First-principles data

r2SCAN+U run on MgFeCrO₄ (Imma) finished: Fe local moment = 4.01 Bohr magnetons, Cr local moment = -2.45 Bohr magnetons
r2SCAN run on Cu₃TiS₄ (P4̄3m) finished: Cu local moment = 0.14 Bohr magnetons, S local moment = 0.06 Bohr magnetons
r2SCAN+U+rVV10 run on CsMnFe₂Br₈ (Cm) finished: Mn local moment = -4.46 Bohr magnetons
r2SCAN+rVV10 run on C₂₈H₂₈CuN₂O₈ (P1̄) finished: N local moment = 0.05 Bohr magnetons, Cu local moment = 0.67 Bohr magnetons